Calculated properties

- In3PAsSb (space group Cm): PBEsol+D3 theoretical band gap E_g 0.00 eV
- ordered Ga0.6Al0.4Sb (space group Imm2): r2SCAN (remark: doubtful: it includes the strain energy of another functional's geometry) formation energy per atom -0.23 eV atom⁻¹